Simulation summary

AuInSb (R-3m) was studied in PBEsol (remark: without LO-TO splitting), where its maximum zone-center phonon frequency (no LO-TO splitting) equals 129 cm⁻¹. Sc3BiSeTe5 (Cm) (ε_biax = +2% in the (100) plane) was studied in rVV10 (remark: without LO-TO splitting), where its maximum zone-center phonon frequency (no LO-TO splitting) equals 232 cm⁻¹. ordered K0.5Li0.5CuBr2 (I222) (+1% axial strain along [010] at fixed cross-section) was studied in HISS (remark: without LO-TO splitting), where its maximum zone-center phonon frequency (no LO-TO splitting) equals 308 cm⁻¹. CoMoN2 (P63/mmc) (fixed CdMoN2 cell) was studied in SevenNet-0 (machine-learned potential) (remark: without LO-TO splitting), where its maximum zone-center phonon frequency (no LO-TO splitting) equals 585 cm⁻¹.